r²SCAN on r²SCAN+rVV10 geometries run on bare θ-TaN(0001), ending in Ta, Mo atom (in C6MoO6; bonded to 6 C, and to 2 Ta of the surface) of reacted Mo(CO)6 (split into C5MoO5 (on Ta) and CO (on Ta)), coverage 1.12 per nm² (remark: the surface is metastable, as it has a lower form; other products may be lower) finished: ground-state QTAIM charge of Mo = 1.25 e, Bader charge of Mo with the core hole (hole charge included) = 0.84 e, change in adsorbate Bader electron population from the ground state to the core-hole state (overestimates electron transfer) = 1.01
r²SCAN run on interstitially incorporated Mo in amorphous Ge2As3Se5, charge state +2, averaged over the lowest-energy site in each cell (remark: a learned potential made the glass; the guest binds to a flaw of the glass in some cells) finished: Bader charge of Mo = 1.13 e, total spin moment of the cell = 2 μB
r²SCAN run on an extra Mo atom in densified amorphous SiO2, charge +2, mean over cells' lowest sites (remark: the glass is a bond-switching model) finished: Bader charge of Mo = 1.50 e, total spin moment of the cell = 4 μB
r²SCAN run on interstitially incorporated Mo in amorphous Ta3N5, charge state +4, averaged over the lowest-energy site in each cell (remark: a learned potential made the glass) finished: Bader charge of Mo = 2.05 e, total spin moment of the cell = 0.0 μB
r²SCAN on r²SCAN+rVV10 geometries run on bare Ta(110) surface, Mo atom (in F4Mo; bonded to 4 F, and to 2 Ta of the surface) of reacted MoF6 (split into F4Mo (on Ta) and 2 × F (on Ta)), at a coverage of 0.81/nm² (remark: other products may be lower) finished: ground-state QTAIM charge of Mo = 1.04 e, Bader charge of Mo with the core hole (hole charge included) = 0.72 e, change in adsorbate Bader electron population from the ground state to the core-hole state (overestimates electron transfer) = 1.23
r²SCAN run on interstitially incorporated Mo in amorphous Hf2Si2O5N2, defect charge +2, ensemble average over cells (remark: a learned potential made the glass) finished: Bader charge of Mo at the highest-energy point of the migration path = 1.35 e, total magnetic moment at the transition state of migration = 3 μB, closest-atom distance from Mo in the transition-state configuration for migration = 2.04 Å, saddle-point strain energy of the amorphous network during migration = 3.44 eV
r²SCAN on r²SCAN+rVV10 geometries run on bare Mo(110) surface, surface Mo atom (bonded to H and 10 Mo, and to C and Pt of the adsorbate; 0.1 Å above the adsorbate-free surface's top heavy atom; one of 2 alike) beside intact adsorbed Pt(MeCp)Me3, at a coverage of 0.89/nm² (remark: partly dissociated, with a bond stretched by over 18%) finished: ground-state QTAIM charge of Mo = 0.21 e, Bader charge of Mo with the core hole (hole charge included) = -0.23 e